Calculated properties

diamond-cubic germanium, pair made of a single vacancy and a substitutional antimony impurity, at the measured lattice, charge 0, spin 1/2, about Cs symmetry, nucleus: Ge with 3 Ge at 2.47 Å, with the most spin | PBEsol on HSE06 geometries (remark: another electronic state than HSE06's; the isotropic part lacks core polarization) | isotropic ⁷³Ge hyperfine coupling a -5.19 MHz | axial ⁷³Ge hyperfine coupling b (A∥ = a + 2b) -0.71 MHz
hexagonal La2O3 [P-3m1], Ge on La's site next to Y on La's site, charge 0, spin 1/2, about Cs symmetry, nucleus: Ge with 4 O at 1.88 to 1.93 Å, part of the defect and with the most spin | PBEsol on HSE06 geometries (remark: this charge is never the stable one; the isotropic part lacks core polarization) | isotropic ⁷³Ge hyperfine coupling a -658 MHz | axial ⁷³Ge hyperfine coupling b (A∥ = a + 2b) -9.94 MHz
tetragonal germanium oxide, arsenic-for-germanium substitution, charge 0, spin 1/2, about D2h symmetry, nucleus: Ge with 6 O at 1.87 to 1.92 Å, 2.9 Å from the atom with the most spin, mean of 2 alike | PBEsol on HSE06 geometries (remark: this charge is never the stable one; the isotropic part lacks core polarization) | isotropic ⁷³Ge hyperfine coupling a -29.9 MHz | axial ⁷³Ge hyperfine coupling b (A∥ = a + 2b) 0.04 MHz
cubic yttrium(III) oxide, pair made of a germanium-for-yttrium substitution and a germanium-for-yttrium substitution, charge -1, spin 1/2, on the Y site with 6 O at a mean 2.28 Å and the Y site with 6 O at a mean 2.28 Å, about C1 symmetry, nucleus: Ge with 3 O at 1.78 to 1.87 Å, part of the defect and with the most spin | DD-PBE0 on HSE06 geometries (remark: this charge is never the stable one; the isotropic part lacks core polarization) | isotropic ⁷³Ge hyperfine coupling a -795 MHz | axial ⁷³Ge hyperfine coupling b (A∥ = a + 2b) -19.1 MHz
zinc-blende SiGe, iron-for-silicon substitution, an ordered alloy, charge -2, spin 2, about Td symmetry, nucleus: Ge with 3 Si at 2.38 to 2.39 Å and 1 Fe at 2.43 Å, 2.43 Å from the atom with the most spin, mean of 4 alike | DFT-HSE06 (remark: the isotropic part lacks core polarization) | isotropic ⁷³Ge hyperfine coupling a -7.52 MHz | axial ⁷³Ge hyperfine coupling b (A∥ = a + 2b) -1.07 MHz